Computed values

Cu (Fm-3m), free-standing 0.18 nm thick (100) film, 1 atomic layer / PBEsol on rescaled r²SCAN geometries (remark: not checked against measurements) / excess energy over the bulk crystal (0 K): 1.424 eV/atom / excess energy per nominal surface area (0 K): 1.80 J/m²